Simulation summary

- pyrite-type osmium diselenide: r2SCAN net spin moment 0.00 μB per atom